First-principles data

crystal	space group	method	Pt 5d orbital occupancy per atom	occupied Pt 5d band center relative to the Fermi level [eV]	Ga 4s orbital occupancy per atom	occupied Ga 4s band center relative to the Fermi level [eV]	Ga 4p orbital occupancy per atom	occupied Ga 4p band center relative to the Fermi level [eV]
orthorhombic Pt2GaAl3	Pmc21, #26	r²SCAN	9.0	-4.80	1.1	-6.95	2.1	-4.49